* single Sc atom on freestanding monolayer h-BN with a single B vacancy whose 3 rim atoms are exchanged for O, where the atom settles on the sheet: r2SCAN+rVV10 electrons lost by Sc according to Bader charge analysis 1.33 e, atomic moment of scandium by Hirshfeld analysis 0.80 Bohr magnetons, spin moment of the whole cell (N↑ − N↓) 1 Bohr magnetons, minimum Sc–O separation 1.92 Å, minimum Sc–B separation 2.35 Å
* interstitial Sc in a-SiCN:H with 39 at.% H, q = +1, mean over supercells: r2SCAN meta-GGA (remark: the glass is a bond-switching model) q_Bader(Sc) at the starting point of migration 1.91 e, M_tot (initial state of migration) 0 Bohr magnetons, shortest interatomic distance to Sc in the initial state of migration 1.98 Å, distortion energy of the amorphous matrix in the initial state of migration 5.97 eV